Computed values

AsO5Sb (P2_12_12_1) / r2SCAN shifted to the HSE06 gap / refractive index na at 589 nm 1.77 / refractive index nb at 589 nm 1.79 / refractive index nc at 589 nm 1.76
F6GaGeIn (P3m1) / r2SCAN+rVV10 shifted to the HSE06 gap / no(589 nm) 1.76 / refractive index nc at 589 nm 1.71
Ba2Sb2Zn (Ibam) / r2SCAN+rVV10 shifted to the HSE06 gap / refractive index na at 589 nm 3.93 / refractive index nb at 589 nm 3.98 / refractive index nc at 589 nm 3.62
Cs2O3Pu (Cmc2_1) / r2SCAN shifted to the HSE06 gap / refractive index na at 589 nm 1.81 / refractive index nb at 589 nm 1.90 / refractive index nc at 589 nm 1.93
MnNi2S6 (C2/m) / r2SCAN+rVV10 shifted to the HSE06 gap / principal refractive index at 589 nm (5° from b) 4.30 / principal index of refraction at λ = 589 nm with vibration direction 54° from c 4.08 / index of refraction at 589 nm along a principal axis tilted 28° from a 3.66
InO4P (I-4) / r2SCAN shifted to the HSE06 gap / no(589 nm) 1.56 / refractive index nc at 589 nm 1.54 [experiment: InO4P (orthorhombic, Cmcm): refractive index = 1.623 (greatest principal value), refractive index = 1.618 (middle principal value)]
O8P2Rb3V (P-3m1) / r2SCAN+U shifted to the HSE06 gap / no(589 nm) 1.71 / refractive index nc at 589 nm 1.68
Tl3PbI5 (P212121) / r2SCAN+rVV10 shifted to the HSE06 gap / refractive index na at 589 nm 2.75 / refractive index nb at 589 nm 2.79 / refractive index nc at 589 nm 2.79
Ag2Ba2S2Se (C2/m) / r2SCAN+rVV10 shifted to the HSE06 gap / principal index of refraction at λ = 589 nm with vibration direction 53° from c 2.62 / index of refraction at 589 nm along a principal axis tilted 36° from a 2.81 / refractive index nb at 589 nm 2.82
FeO6Sr2W (P2_1/c) / r2SCAN+U shifted to the HSE06 gap / 589 nm index of refraction with vibration direction nearly normal to (001) 2.30 / index of refraction at 589 nm along a principal axis tilted 8° from a 2.45 / refractive index nb at 589 nm 2.53
SrCaTe2 (P63/mmc) / r2SCAN+rVV10 shifted to the HSE06 gap / no(589 nm) 2.53 / refractive index nc at 589 nm 2.66
AcInLi2O4 (I-42m) / r2SCAN shifted to the HSE06 gap / no(589 nm) 1.94 / refractive index nc at 589 nm 1.99